Calculated properties

[PBEsol] willemite-II Si3N4 in I-43d, Se substituting for N, 1 in 16: theoretical maximum bandgap in the neighbourhood of the Fermi energy = 1.966 eV, theoretical HOMO-LUMO energy gap ΔEHL = 0.000 eV; vs measured: undoped Si3N4 (amorphous): band gap = 5.0 eV (approximate value)
[PBE] ordered Hf0.75Ti0.25C in Cmmm, no. 65: cell length a = 6.471 Å, lattice parameter b = 9.152 Å, c = 3.242 Å
[PBE] AlRu in R-3m, no. 166: electronic density of states near the Fermi level (within about 0.4 eV) = 0.733 states/eV per atom
[HSE06@PBE] perovskite BaZrS3 in Pnma, (001) surface, 10.4 Å film: ionization potential (IP) = 6.4 eV
[PBEsol] CoCu2(0001) surface in P-3m1, no. 164, film thickness 6.3 Å: work function = 5.0 eV
[BLYP] NiSi in Pmmn, (010) surface, 8.1 Å film: electronic density of states near the Fermi level (within about 0.2 eV) = 0.330 states/eV per atom
[RPBE] La2AgCuSi2 in P-6m2 (remark: doubtful: it includes the strain energy of another functional's geometry): heat of formation = -0.5 eV atom⁻¹
[PBEsol] CN4Nb2Ti3 in Cm, no. 8: heat of formation = -1.5 eV atom⁻¹
[PBE] Cu4Ni(0 0 1) surface in C2/m, no. 12, film thickness 10.9 Å: average nearest-neighbor distance = 2.493 Å, film thickness t from the outermost nuclear positions = 9.553 Å, minimum atomic pair distance r_min = 2.457 Å
[r2SCAN] TaW2MoN4 in P-3m1, Bi substituting for Ta, 1 in 4: substitution energy E_sub = 6.4 eV
[PBE] Hf2TaC3 in I4/mmm, (001) surface, 20.4 Å film: work function = 3.6 eV
[PBEsol] F6K5Rb in C2/m, no. 12: calculated density = 2.839 g/cm3, average nearest-neighbor distance = 2.636 Å, cell length a = 6.566 Å, lattice parameter b = 11.37 Å, c = 6.563 Å, β angle of the conventional unit cell = 109.5 deg